First-principles data

We ran HSE (25% exact exchange in Si, 33% in Ge) defect energies in mass action on 10^20 cm⁻³ Ga-doped germanium grown at a temperature of 800 °C (remark: an upper limit) and found that its log10 of the compensating charge concentration in cm⁻³ is 12. When SnSe with 10^16.3 sodium dopant atoms per cubic centimetre, synthesized at 300 °C with the anion share set to 1 is calculated with VASP (PBEsol with hybrid band edges) (remark: an upper limit), the log10 of the compensating charge concentration in cm⁻³ is 12. When GaP, doped with 10^17.6 cm⁻³ Zn, grown at 900 °C with anion share 0.3 and 10^−2 bar of hydrogen, annealed at 500 °C is calculated with our DFT code (r2SCAN) (remark: an upper limit), the log10 of the compensating charge concentration in cm⁻³ is 12. When (As, O)-codoped ZnTe (10^16.7 and 10^17.4 cm⁻³, respectively) grown at 700 °C and an anion share of 0.6 is calculated with VASP (PBEsol with hybrid band edges) (remark: an upper limit), the log10 of the compensating charge concentration in cm⁻³ is 12. When GaP grown in a hydrogen ambient (10^−1 bar, 600 °C, anion share 0.57) with Be at a doping level of 10^15.3 cm⁻³ and given a post-growth anneal at 550 °C is calculated with VASP (PBEsol) (remark: an upper limit), the log10 of the compensating charge concentration in cm⁻³ is 12. When Si–15% Ge alloy with boron doping of 10^18.4 cm⁻³, grown at 900 °C under a hydrogen partial pressure of 10^−4 bar and post-annealed at 900 °C is calculated with HSE (25% exact exchange in Si, 33% in Ge) defect energies in mass action (remark: an upper limit), the log10 of the compensating charge concentration in cm⁻³ is 12. We ran VASP (PBEsol with hybrid band edges) on SnO, doped with 10^17 cm⁻³ Na, grown at 400 °C with anion share 1 (remark: an upper limit) and found that its log10 of the compensating charge concentration in cm⁻³ is 12. We ran HSE06 (33% exact exchange in cubic BN) defect energies in mass action on diamond (C), doped with 10^19.5 cm⁻³ B, grown at 1700 °C (remark: an upper limit) and found that its log10 of the compensating charge concentration in cm⁻³ is 12. We ran our DFT code (r2SCAN) on GaAs–GaP alloy (40% GaP) doped with Be to 10^15.4 cm⁻³ and grown at 600 °C at anion share 0.7 (remark: an upper limit) and found that its log10 of the compensating charge concentration in cm⁻³ is 12. When WSe₂ with 10^17.4 niobium dopant atoms per cubic centimetre, synthesized at 650 °C with the anion share set to 0.3 is calculated with HSE06 defect energies in mass action (remark: an upper limit), the log10 of the compensating charge concentration in cm⁻³ is 12. When Cu2O, doped with 10^15.1 cm⁻³ Li, grown at 700 °C with anion share 1 is calculated with our DFT code (r2SCAN), the log10 of the compensating charge concentration in cm⁻³ is 14.71. When MoS₂ with 10^19.5 niobium dopant atoms per cubic centimetre, synthesized at 700 °C with the anion share set to 0.7 is calculated with VASP (PBEsol) (remark: an upper limit), the log10 of the compensating charge concentration in cm⁻³ is 12. We ran VASP (PBEsol) on GaP with 10^15.5 magnesium dopant atoms per cubic centimetre, synthesized at 600 °C with the anion share set to 0.7 (remark: an upper limit) and found that its log10 of the compensating charge concentration in cm⁻³ is 12. We ran VASP (PBEsol) on WS₂–WSe₂ alloy (5% WSe₂) doped with Nb to 10^20.7 cm⁻³ and grown at 1100 °C at anion share 0.65 (remark: an upper limit) and found that its log10 of the compensating charge concentration in cm⁻³ is 12. When zinc-doped AlSb containing 4 mol% GaSb, with a dopant concentration of 10^18.35 cm⁻³, after growth in 10^−3 bar of hydrogen at 450 °C and anion share 0.5 followed by annealing at 350 °C is calculated with VASP (PBEsol) (remark: an upper limit), the log10 of the compensating charge concentration in cm⁻³ is 12. When Si with 5% Ge, doped with 10^16.1 cm⁻³ In, grown at 700 °C is calculated with VASP (PBEsol) (remark: an upper limit), the log10 of the compensating charge concentration in cm⁻³ is 12.